compound; symmetry; case; theory; remark; result
Mo(NH3)(CO)6* dissociation to Mo(CO)6* + NH3* on β-Mo2N(001) (Mo/N termination); -; -; r2SCAN+rVV10//rev-vdW-DF2; "this method puts whole depositions too far uphill; the program warned about an electronic state"; reaction energy relative to isolated adsorbed species, without coadsorbate interactions -2.00 eV
monoclinic hafnium(IV) oxide; P2_1/c, no. 14; sulfur-zirconium pair (S(O)–Zr(Hf)), charge -1, spin 1/2, on the O site with 3 Hf at a mean 2.08 Å, about C1 symmetry, nucleus: Hf with 7 O at 2.05 to 2.25 Å, 3.49 Å from the atom with the most spin; DD-PBE0 on HSE06 geometries; "hardly checked against measurements for such a metal; the isotropic part lacks core polarization"; "isotropic component of the ¹⁷⁷Hf hyperfine tensor 7.12 MHz; ¹⁷⁷Hf anisotropic hyperfine parameter b (A∥ = a + 2b) -0.29 MHz"